Simulation summary

* Ge(110), with one H on each top Ge atom, etch step (*Ge)(*GeH)Ge(OH)2 + H2O(g) + H2O(g) → (*Ge)Ge(OH)3 + *GeH2 + H2O(g) (H2O breaking the Ge-Ge chain bond, with a second H2O as the proton's relay; once the site has reacted with 1 H2O), 1.36 nm² cell: RPBE//r²SCAN+rVV10 (remark: not checked against measurements) co-adsorption energy of both molecules before reaction (negative if bound) -0.38 eV, reaction energy (from the separated reactants to the separated products) 1.13 eV, reaction energy (from the separated reactants to the separated products, at the best site found) 1.11 eV, reaction energy (from the separated reactants to the adsorbed products, before desorption) 1.07 eV, desorption energy of the gaseous product 0.06 eV
* gas-phase protolytic ligand exchange between NbCl$_5$ and CH$_3$C(O)OH forming Nb(CH$_3$C(O)O)Cl$_4$ and HCl: ωB97M-V//ωB97X-D3(BJ) (remark: this method missed its lab check on activation energies) activation enthalpy at 298 K (from separated reactants, singlet path) -10.4 kJ/mol
* adsorbate-free rutile-type TiO$_2$(110), ordered monolayer of the phosphonic acid C18H39O3P (R-PO(OH)2 → RPO3H* + H*, R = octadecyl, H* on a surface anion), 2.61 molecules/nm², 1 per cell: BEEF-vdW on rev-vdW-DF2 geometries (remark: not checked against measurements; sensitive to the slab's thickness) reaction energy per molecule (from the uncoated surface and the gas, negative if favourable) -3.17 eV
* silicon (100)-(2×1) with a single bromine on each dimer atom, after 1.7 Br per nm² are replaced by fluorine, reaction Br(surface) + 1/2 F2(g) → F(surface) + 1/2 Br2(g), A = 1.18 nm² per surface cell: HSE06//r²SCAN+rVV10 (remark: r2SCAN+rVV10 missed its lab check on metals) mean reaction energy (from zero up to this coverage) -2.60 eV
* zinc-blende InP (No. 216), Li-for-In substitution, charge -2, Td symmetry, local vibrational mode: the highest of 3, 3-fold degenerate: RPBE at r²SCAN's lattice harmonic wavenumber (64-site cell, one k-point) 438 cm-1
* 2H-MoS2 (P63/mmc), C on S's site, net spin 0 μB at charge 0 and 1 μB at charge -1: DD-r²SCAN (remark: such barriers missed their lab check, and real ones can be far lower) Marcus capture barrier (electron capture at charge 0) 1.06 eV, Marcus capture barrier (hole capture at charge -1) 0.35 eV
* ordered Hf$_{0.5}$Zr$_{0.5}$O$_2$ (No. 7), interstitial H complexed with an Al-for-Hf substitution, polar orthorhombic phase, Hf and Zr in alternate (001) planes, charge -1, spin 1/2, about C1 symmetry, nucleus: Zr with 7 O at 2.07 to 2.25 Å, 3.54 Å from the atom with the most spin: HSE06 (remark: this charge is never the stable one) net spin on the atom (in its Voronoi cell) 0.023 electrons, net s spin on the atom (in its PAW sphere) 0.005 electrons, net d spin on the atom (in its PAW sphere) 0.017 electrons
* ferroelectric orthorhombic HfO$_2$, Zr-for-Hf substitution complexed with an Y-for-Hf substitution, charge 0, spin 1/2, about C1 symmetry, nucleus: O with 3 Hf at 2.05 to 2.15 Å, 2.7 Å from the atom with the most spin: HSE06 (remark: the electron may be partly the host's own) principal ¹⁷O hyperfine value (smallest in size) 0.94 MHz, principal ¹⁷O hyperfine value (middle in size) 1.15 MHz, principal ¹⁷O hyperfine value (largest in size) -18.6 MHz, core-polarization part of the isotropic ¹⁷O hyperfine coupling 5.42 MHz
* amorphous In-Ga-Zn-O (In:Ga:Zn = 1:1:4), Zn atom (bonded to 5 O; to 4 O without the defect; 2.46 Å from the defect) at interstitial H (charge -1; as a hydroxyl; nearest metals Zn at 2.5 Å, Zn at 2.5 Å, In at 2.7 Å, Zn at 2.7 Å and Zn at 2.8 Å): r2SCAN (remark: not checked against measurements; a learned potential made the glass; metals trap two of the electrons, and in HSE06 such forms are almost never as stable as charge +1; includes a lasting rearrangement of the glass; without the cell's charged background, about 0.2 eV higher per unit of positive charge; with the core hole its sign may differ) initial-state Zn 1s binding-energy shift (relative to its element's mean in the defect-free film) -0.63 eV, initial-state Zn 1s binding-energy shift (relative to the same atom without the defect) -0.60 eV
* molecular O$_2$ trapped interstitially in an amorphous In/Ga/Zn oxide, In:Ga:Zn = 4:2:3, at a site beside a void where it rests at charge 0 as a triplet O2 molecule, with O bonded to Zn at 2.32 Å, Zn at 2.37 Å, and O bonded to Zn at 2.23 Å, Fermi level at the conduction band minimum, against O2 gas: HISS (remark: a learned potential made the glass; not checked against measurements, and a related check on crystals missed; without dispersion; one site in one model) formation energy (charge -2) -0.44 eV
* wurtzite AlN with O on 6.25% of the anion sites and compensating vacancies on 2.08% of the cation sites, (0001) film at +3% biaxial strain, Al47N45O3 cell, lowest unconstrained path found for polarization reversal in 48 formula units: HSE06 on r²SCAN+rVV10 geometries theoretical band gap (at the transition state) 4.57 eV
* interstitial H near SiO$_2$ on Si-strained Si$_{0.75}$Ge$_{0.25}$(110), on the a-SiO$_2$ side, 0.4 Å from interface 1, bonds to Si: 1 at charge +1, 1 at charge -1: TASK (remark: one site in one model; its rebonding leaves an atom further out short of a bond; the same calculation in HSE06 missed its lab check) transition level above valence band of Si0.75Ge0.25 (+1/-1) 0.17 eV
* amorphous InGaO_x (In/Ga = 1/5), O atom (bonded to 1 In and 2 Ga; 3.18 Å from the defect) at interstitial H (charge +1; as a hydroxyl; nearest metals Ga at 2.5 Å, Ga at 2.6 Å, In at 2.8 Å, Ga at 2.8 Å and Ga at 2.8 Å): r2SCAN (remark: such values missed their lab check; a learned potential made the glass; includes a lasting rearrangement of the glass) quadrupole coupling C_Q of ¹⁷O 5.37 MHz, field-gradient asymmetry η 0.34
* orthorhombic TiSi$_2$ (No. 63), C49 phase (a < c < b setting), shear on the (010) plane in the [100] direction, remaining stress components relaxed to zero: r2SCAN true shear stress (at 1.4% shear strain) 1.68 GPa, true shear stress (at 3.5% shear strain) 4.17 GPa, true shear stress (at 7% shear strain) 8.11 GPa, true shear stress (at 10.5% shear strain) 11.6 GPa, true shear stress (at 14% shear strain) 14.3 GPa, true shear stress (at 17.5% shear strain) 16.3 GPa
* protonolysis reaction TaH$_3$I$_2$(g) + H$_2$(g) → TaH$_4$I(g) + HI(g): collision-limit rate theory on r²SCAN-D4//ωB97X-D3(BJ) (remark: the same calculation in ωB97M-V missed its lab check on rates; no saddle was found, and the real rate may be far lower) log10 of an upper bound on the rate constant in cm³ molecule⁻¹ s⁻¹ (100 °C, high-pressure limit) -34.7, log10 of an upper bound on the rate constant in cm³ molecule⁻¹ s⁻¹ (200 °C, high-pressure limit) -29.1, log10 of an upper bound on the rate constant in cm³ molecule⁻¹ s⁻¹ (300 °C, high-pressure limit) -25.4, log10 of an upper bound on the rate constant in cm³ molecule⁻¹ s⁻¹ (400 °C, high-pressure limit) -22.8
* amorphous GaZnO_x (Ga/Zn = 5/1), Ga atom (bonded to 4 O; 3.37 Å from the defect) at an O vacancy (charge 0; the missing O was bonded to 3 Ga; nearest metals Ga at 1.5 Å, Ga at 1.7 Å, Ga at 2.4 Å, Ga at 3.1 Å and Ga at 3.4 Å): LAK on r²SCAN geometries (remark: such values missed their lab check; a learned potential made the glass) quadrupole coupling C_Q of ⁷¹Ga -14.3 MHz
* RuCp2 adsorbed on chlorinated α-Al2O3(0001), with 5.1 terminal Cl and 5.1 bridging OH per nm², associative (non-dissociative) adsorption at 0.73 nm⁻²: RPBE-D3//r²SCAN+rVV10 (remark: not checked against measurements) adsorption energy (negative if bound) -0.34 eV
* interstitial Au in amorphous Si$_3$N$_4$, charge +3, Fermi level at the gap centre, ⟨lowest-energy site⟩ averaged over the simulation cells: HSE06 on r²SCAN geometries (remark: not checked against measurements; a learned potential made the glass; charge or spin leaves the guest in some cells; the guest binds to a flaw of the glass in some cells) solution energy (against a free Au atom) 3.32 eV
* fivefold site of ScF$_3$(100), reaction Sc(CH3COO)2* + F* → Sc vacancy + ScF(CH3COO)2(g) at a top Sc atom (originally bonded to 5 F), A = 1.62 nm² per surface cell: HSE06-D3(BJ)//r²SCAN+rVV10 (remark: not checked against measurements; a state may be metastable; includes a rearrangement of the surface; the vacancy's form may be peculiar to r2SCAN+rVV10) desorption energy of the etch product 6.18 eV
* Zn-doped GaAlAs$_2$ (P-4m2, 3.12% of Ga sites substituted, 3.4×10²⁰ cm⁻³), non-SOC calculation, ordered alloy host at its undoped r2SCAN lattice constants, periodic neutral impurity array: LAK on r²SCAN geometries (remark: the same calculation in HSE06 missed its lab check) theoretical change in the band gap (undoped host with as many holes in jellium) 0.004 eV, rise of the absorption edge (undoped host with as many holes in jellium) 0.156 eV, optical effective mass (undoped host with as many holes in jellium) 0.484 m_e, unscreened plasma energy (undoped host with as many holes in jellium) 0.988 eV
* aqueous reaction of HCl with GeF$_3$-NH$_2$ (a model cluster for the oxidised surface of germanium nitride) that breaks the Ge–N bond, associative route in 1 M pre-associated etchant with 3 extra explicit solvent waters: LC-ωPBE-D3(BJ)/SMD//B3LYP-D4 (remark: this method missed its lab check; the change with temperature is unreliable) log10 of the Eyring rate per bond in s⁻¹ (80 °C, 1 mol/L of preassociated etchant) -0.2
* interstitial Pd in amorphous TaC, inserted into the largest voids, then relaxed, average over sites: PBEsol on r²SCAN geometries (remark: not checked against measurements; a learned potential made the glass; the glass settled further at some sites) solution energy (against bulk Pd) -0.80 eV
* amorphous GaZnO_x (Ga/Zn = 1/1), Ga atom (bonded to 4 O; 3.31 Å from the defect) at an O vacancy (charge +2; the missing O was bonded to 2 Ga and 1 Zn; nearest metals Zn at 1.5 Å, Ga at 2.1 Å, Ga at 2.9 Å, Zn at 3.1 Å and Ga at 3.3 Å): r2SCAN (remark: such values missed their lab check; a learned potential made the glass; includes a lasting rearrangement of the glass; the sign means little, as η is near 1) quadrupole coupling C_Q of ⁷¹Ga 12.2 MHz, field-gradient asymmetry η 0.91
* amorphous In-Zn oxide (In:Zn = 2:1), Zn atom (bonded to 4 O; 2.91 Å from the defect) at interstitial H (charge -1; as H on metal; nearest metals In at 1.9 Å, In at 2.0 Å, Zn at 2.9 Å, In at 3.1 Å and In at 3.1 Å): r2SCAN (remark: not checked against measurements; a learned potential made the glass; usually not the lowest form at this charge; without the cell's charged background, about 0.2 eV higher per unit of positive charge; with the core hole its sign may differ) initial-state Zn 1s binding-energy shift (relative to its element's mean in the defect-free film) -0.16 eV, initial-state Zn 1s binding-energy shift (relative to the same atom without the defect) -0.19 eV